DFT results

* InGaZnO4 in a low-density amorphous state at 5.24 g/cm³, Ga atom (bonded to 4 O; 3.20 Å from the defect) at an O vacancy holding one H (charge +1; as H on metal; the missing O was bonded to 2 Ga and 1 Zn; nearest metals Ga at 1.9 Å, Zn at 2.7 Å, Ga at 3.1 Å, Zn at 3.2 Å and Ga at 3.3 Å): HSE06 on r2SCAN geometries (remark: such values missed their lab check; a learned potential made the glass) ⁷¹Ga C_Q -19.1 MHz